- Cl on O's site in amorphous InGaZnO4 of low density (5.24 g/cm³), at an O site originally bonded to Ga at 1.86 Å, Ga at 1.90 Å, Zn at 2.03 Å, Zn at 2.27 Å, Fermi level at the conduction band minimum, against ½Cl2 and ½O2: HSE06 (relaxed in HSE06) (remark: a learned potential made the glass; not checked against measurements; one site in one model) formation energy of the defect in the +1 charge state 2.16 eV
- gas-phase dissociative electron attachment e⁻ + GaHEt2 → GaEt2 + H⁻: r²SCAN-D4//ωB97X-D3(BJ) (remark: not checked against measurements) thermochemical threshold E_th(0 K) 2.61 eV